Calculated properties

Formula & System & Functional & Remark & Migration barrier of the pair of substitutional Cl and a vacancy on Cu sites (along [-101]) [eV] & Migration barrier of the pair of substitutional Cl and a vacancy on Cu sites (along [1-21]) [eV] \\
\hline
Cl diffusion along the coincidence interface of Cu(111) with Al-terminated wurtzite AlN(0001) & matched at 13:9 surface cells, rotated by 13.9°, AlN strained by -2.2% and -2.2% & RPBE & the same calculation in r2SCAN missed its lab check; an idealized interface; may depend on the cell's width & 1.17 & 1.17 \\